Calculated properties

Formula & Space group & Functional & ΔH$_f$ [eV per atom] \\
\hline
CuScHf & P4/nmm & r2SCAN & -0.13 \\
PtSnO$_4$ & P2/m & AM05 & -1.09 \\